First-principles data

## tetragonal zinc vanadium oxide Zn2VO4 (P4122)
r²SCAN results
mass per unit volume: 5.53 g/cm^3
energy relative to competing phases: 23 meV/atom
cohesive energy E_c: 4.76 eV per atom
measured: Zn2VO4 (Fd-3m): density 5200 kg/m³, or 5.2 g/cm³

## rhombohedral scandium nitride Sc4N3 (R-3m)
r²SCAN results
modulus of elasticity in shear: 89 GPa
E: 221 GPa

## orthorhombic tantalum nickel boride TaNiB (Cmcm)
r²SCAN+rVV10 results
mean atomic volume: 10.9 Å^3/atom

## triclinic As7Hg8MoP8 (P1)
r²SCAN results
ΔH_f: 0.11 eV per atom

## monoclinic S2Sb (C2/m), hafnium on the antimony site (Hf_Sb)
r²SCAN+rVV10, against HSE06's band edges results
donor level below the CBM: 0.91 eV
acceptor CTL w.r.t. VBM: 0.81 eV
deepest defect energy level (above the VBM or below the CBM, whichever is closer): 0.81 eV

## orthorhombic V-Co compound V5Co (Cmmm), Zn as a dilute alloying solute
r²SCAN results
solution energy of Zn relative to its pure element: 0.09 eV
heat of solution of zinc at its solubility limit: 0.28 eV
misfit volume of Zn: 4.3 Å3

## chalcopyrite BeP2Sn, interstitial fluorine (F_i)
the study of a defect (r²SCAN, against HSE06's band edges) results
energy of formation of the defect with the Fermi energy at the gap centre, in the growth limit that favours it: 2.94 eV
ΔE_f of the interstitial (E_F at mid-gap, μ of the pure element): -1.82 eV

## tetragonal niobium nickel phosphide Nb5Ni4P4 (I4/m)
r²SCAN results
remark: +1.66 eV and +1.04 eV on other faces
ΔE_C* (r2SCAN): 1.64 eV

## monoclinic strontium scandium oxide Sr2Sc2O5 (C2/m)
r²SCAN results
mass per unit volume: 4.32 g/cm^3
energy relative to competing phases: 92 meV/atom
cohesive energy E_c: 6.28 eV per atom

## Hf4AuC2N (R-3m)
GGA-PBEsol results
magnetic moment per atom: 0.00 μB per atom

## triclinic Ge5Si11 (P1)
r²SCAN results
mass per unit volume: 3.34 g/cm^3
energy relative to competing phases: 7 meV/atom
cohesive energy E_c: 4.41 eV per atom

## Mg2HgZn2Se5 (C2)
r²SCAN+rVV10 results
ΔH_f: -0.94 eV per atom

## tetragonal W-Mo compound W5Mo4 (I4/mmm)
r²SCAN results
bulk modulus B_0: 300 GPa

## tetragonal Nd-Pt-Ga compound Nd4Pt3Ga16 (P4/mmm)
r²SCAN results
mean atomic volume: 19.0 Å^3/atom

## monoclinic K2Ni2C12O12·2H2O (P21/c)
r²SCAN results
mass per unit volume: 2.64 g/cm^3
energy relative to competing phases: 124 meV/atom
cohesive energy E_c: 5.47 eV per atom

## ZrFeP (Pnma), (101) surface
r²SCAN+rVV10 results
vacuum work function: 3.51 eV